Calculated properties

Task: estimate the PBEsol result for tetragonal ZrNiPdSi2 (#119).
Answer: bulk modulus B_0 180 GPa

Q: What does PBEsol give for Y3CuSe6 (P-1)?
A: The bulk modulus B_0 is 52 GPa.

Task: estimate the PET-OMat-S (machine-learned potential) result for Cs4Ag4Tl4BiSb3 (R3m).
Answer: bulk modulus B_0 18 GPa

Q: What does PET-OMat-S (machine-learned potential) give for hexagonal LaDyNi4Ga2 (#187)?
A: The bulk modulus B_0 is 89 GPa.

Task: estimate the PET-OMat-S (machine-learned potential) result for rhombohedral Mg2Pt3Si (#166).
Answer: bulk modulus B_0 148 GPa

Q: What does MACE-MPA-0 (machine-learned potential) give for orthorhombic Ni2Fe3Co2 (#44)?
A: The bulk modulus B_0 is 166 GPa.

Task: estimate the PET-OMat-S (machine-learned potential) result for TlCoF6 (R-3).
Answer: bulk modulus B_0 24 GPa

Task: estimate the PET-OMat-S (machine-learned potential) result for orthorhombic KInS2 (#33).
Answer: bulk modulus B_0 21 GPa